{"compound": "Σ51 (772)[1-10] symmetric tilt grain boundary in bcc Ta", "method": "DFT-r2SCAN", "remark": "not checked against measurements; may depend on the cell's size", "work of separation to the crystal's plain, relaxed faces [J/m²]": 4.26}
{"compound": "the Σ9 (7 7 10)/(-1 -1 14)[1-10] asymmetric tilt grain boundary in bcc W", "method": "DFT-r2SCAN", "remark": "not checked against measurements", "work of separation to the crystal's plain, relaxed faces [J/m²]": 5.24, "work of cleaving the perfect crystal on the boundary's planes [J/m²]": 8.14}
{"compound": "Σ7 (0001) twist grain boundary in hcp Zr", "method": "DFT-r2SCAN", "remark": "not checked against measurements; r2SCAN puts another bulk phase lower", "work of separation to the crystal's plain, relaxed faces [J/m²]": 3.08}
{"compound": "the (552)[1-10] symmetric tilt grain boundary in β-Sn", "method": "DFT-r2SCAN", "remark": "not checked against measurements; r2SCAN puts another bulk phase lower; may depend on the cell's size; the boundary is a wide layer", "work of separation to the crystal's plain, relaxed faces [J/m²]": 0.81}
{"compound": "Σ15 (5-12)[11-2] symmetric tilt grain boundary in rock-salt MgO", "method": "DFT-r2SCAN", "remark": "not checked against measurements", "work of separation to the crystal's plain, relaxed faces [J/m²]": 2.30, "work of cleaving the perfect crystal on the boundary's planes [J/m²]": 4.64}
{"compound": "Σ9 (771)/(-5-57)[1-10] asymmetric tilt grain boundary in diamond-cubic C", "method": "DFT-r2SCAN", "remark": "not checked against measurements; a lower structure may exist", "work of separation to the crystal's plain, relaxed faces [J/m²]": 7.54}
{"compound": "Σ3 (11-1)/(-1-15) [1-10] asymmetric tilt GB in bcc Nb", "method": "DFT-r2SCAN", "remark": "not checked against measurements", "work of separation to the crystal's plain, relaxed faces [J/m²]": 4.57, "work of cleaving the perfect crystal on the boundary's planes [J/m²]": 5.07}
{"compound": "(11-21)[1-100] symmetric tilt grain boundary in hcp Os", "method": "DFT-r2SCAN", "remark": "not checked against measurements", "work of separation to the crystal's plain, relaxed faces [J/m²]": 7.22, "work of cleaving the perfect crystal on the boundary's planes [J/m²]": 8.53}